Calculated properties

We ran r2SCAN+rVV10 on a neutral Te vacancy in MgCdTe2 (I-42d) (Te-rich) and found that its defect formation energy without geometry optimisation is 4.11 eV and its total moment difference (final − initial) is 0.0 Bohr magnetons. When a neutral Cu vacancy in BeCu₂SiS₄ (I-42m) (copper-rich environment) is calculated with r2SCAN, the defect formation energy without geometry optimisation is 0.61 eV. When a neutral Ti vacancy in ordered TiGe₀.₅Si₀.₅ (P2₁/m) (2e (0.36, 0.25, 0.69), Ti-rich environment) is calculated with r2SCAN, the defect formation energy without geometry optimisation is 3.07 eV and the total moment difference (final − initial) is 0.0 Bohr magnetons. We ran r2SCAN on a neutral Pb vacancy in ordered PbZr₀.₅Ti₀.₅O₃ (P4mm) (lead-rich environment) and found that its defect formation energy without geometry optimisation is 5.62 eV and its total moment difference (final − initial) is 0.0 Bohr magnetons. We ran r2SCAN+rVV10 on a neutral Sc vacancy in Bi3ScS6 (R-3) (site 3b at 0 0 0.5, Sc-rich) and found that its defect formation energy without geometry optimisation is 9.37 eV and its total moment difference (final − initial) is 1 Bohr magnetons. When a neutral F vacancy in Ag2OF2 (C2/m) (site 4i at 0.31 0 0.38, F-rich) is calculated with r2SCAN, the defect formation energy without geometry optimisation is 3.23 eV. We ran r2SCAN on a neutral Cr vacancy in Ba3Sc2Cr2As2O5 (I4/mmm) (Cr-rich) and found that its defect formation energy without geometry optimisation is 1.46 eV and its total moment difference (final − initial) is 2.6 Bohr magnetons. When a neutral Al vacancy in CaAl2C2 (P-3m1) (Al-rich) is calculated with r2SCAN, the defect formation energy without geometry optimisation is 6.07 eV. When a neutral Na vacancy in NaNd(SO4)2 (P-1) (Na-rich) is calculated with r2SCAN, the defect formation energy without geometry optimisation is 6.13 eV and the net magnetic moment change without the 4f contribution is 1 Bohr magnetons. When a neutral Ge vacancy in TiHoGe (P4/nmm) (germanium-rich environment) is calculated with r2SCAN, the defect formation energy without geometry optimisation is 3.78 eV and the net magnetic moment change without the 4f contribution is -0.8 Bohr magnetons. When a neutral Mo vacancy in Ba2CaMoO6 (Fm-3m) (Mo-rich) is calculated with r2SCAN, the defect formation energy without geometry optimisation is 17.94 eV and the total moment difference (final − initial) is 2 Bohr magnetons. We ran r2SCAN on a neutral Pd vacancy in PdMgSr (Pnma) (palladium-rich environment) and found that its defect formation energy without geometry optimisation is 1.87 eV and its total moment difference (final − initial) is 0.0 Bohr magnetons. When a neutral P vacancy in Cd₂GeP₄ (Pnma) (Wyckoff 4c, x = 0.1, y = 0.25, z = 0.96, phosphorus-rich) is calculated with r2SCAN, the defect formation energy without geometry optimisation is 2.39 eV and the total moment difference (final − initial) is 1 Bohr magnetons. We ran r2SCAN on a neutral C vacancy in Nb₂CP MAX phase (carbon-rich environment) and found that its defect formation energy without geometry optimisation is 1.42 eV and its total moment difference (final − initial) is 0.0 Bohr magnetons. We ran r2SCAN on a neutral O vacancy in RuO2 (Pa-3) (O-rich) and found that its defect formation energy without geometry optimisation is 4.12 eV and its total moment difference (final − initial) is 0.1 Bohr magnetons. When a neutral O vacancy in La₂O₄ (C2/m) (under O-rich conditions, 4i site with fractional coordinates 0.43, 0, 0.57) is calculated with r2SCAN, the defect formation energy without geometry optimisation is 1.27 eV and the total moment difference (final − initial) is 0.0 Bohr magnetons.